DFT results

Within transition-state theory on HSE06-D3(BJ)//r2SCAN+rVV10 with a ωB97M-V cluster correction, the etch step (*O)SiF3 + H2O(g) → *OH + SiF3(OH)(g) (H2O breaking the last Si-O back bond; once the site has reacted with 2 HF) on amorphous SiO2 with 1.4 free OH per nm² (at the Si that starts bonded to F at 1.56, F at 1.57, F at 1.58 and O at 1.59 Å, whose 1.59 Å bond breaks, 1.45 nm² cell) (remark: r2SCAN+rVV10 missed its lab check on barriers; a higher saddle may lie on the way; one patch of a glass that a learned potential made; one site of one small amorphous model; the surface is metastable, as it has a lower form) is found to have a log10(r/s⁻¹) for barrier crossing per vacant site from the gas at 1 Torr and 25 °C of -7.4, a log10(r/s⁻¹) for barrier crossing per vacant site from the gas at 1 Torr and 250 °C of -3.6, a log10(r/s⁻¹) for barrier crossing per vacant site from the gas at 1 Torr and 600 °C of -1.5, a log10 of the rate constant in s⁻¹ for reaction from the adsorbed state at 25 °C of -4.2, a log10 of the rate constant in s⁻¹ for reaction from the adsorbed state at 250 °C of 3.1 and a log10 of the rate constant in s⁻¹ for reaction from the adsorbed state at 600 °C of 7.0.